| Compound | Symmetry | Functional | Shear modulus G [GPa] | Young's modulus [GPa] |
|---|---|---|---|---|
| Lu₂FeIr₅B₂ | P4/mbm | r2SCAN | 110 | 285 |